DFT results

Mo2Rh9Pd (P4/mmm) by r²SCAN -> Mo 4d partial density of states at the Fermi level per eV per Mo atom 0.55, Rh 4d partial density of states at the Fermi level per eV per Rh atom 0.74, Pd 4d partial density of states at the Fermi level per eV per Pd atom 0.72
Fe-Co-Rh compound FeCoRh (No. 107) by r²SCAN -> V_zz at the Rh nucleus 2.21 ×10²¹ V/m², EFG asymmetry parameter η at the Rh site 0.00
KLiSb2S4 (Cmcm) by r²SCAN -> mean K Bader volume 21.2 Å³, mean Li Bader volume 3.3 Å³, mean Sb Bader volume 20.7 Å³, mean S Bader volume 30.6 Å³
Ag1 Br5 K1 Sb1 (No. 15), 121Sb Mössbauer spectrum by r2SCAN+rVV10 -> antimony isomer shift referenced to InSb -9.60 mm/s, nuclear quadrupole coupling constant of antimony -2.69 mm/s, V_zz at the Sb nucleus 6.13 ×10²¹ V/m², EFG asymmetry parameter η at the Sb site 0.51